Computed values

We ran LAK on r²SCAN geometries on an O atom (neighbours Ga at 1.84 Å (which has 3 O), Zn at 1.95 Å (4 O), In at 2.16 Å (6 O); 3.06 Å from the defect) at an O vacancy (charge 0; the missing O was bonded to 1 In, 2 Ga and 1 Zn; nearest metals Ga at 1.7 Å, Zn at 1.8 Å, In at 2.4 Å, Ga at 2.5 Å and Ga at 3.4 Å) in a-InGaZnO₄ at a low density of 5.53 g/cm³ (remark: such values missed their lab check; a learned potential made the glass) and found that its quadrupole coupling C_Q of ¹⁷O is 4.12 MHz and its field-gradient asymmetry η is 0.82.